the reaction MoOCl4* → MoCl4* + O* on Mo(110) precovered with 3.6 C2H5 per nm², 1.12 nm² cell / RPBE//rev-vdW-DF2 (remark: the barrier may be too high, as the path starts above the reactants' lowest state; the layer rearranges into a higher form than its reference, and a lower one may exist) / energy of the transition state relative to the gas-phase reactant: -2.34 eV / energy of the transition state less that on the clean surface, both relative to the gas: 1.42 eV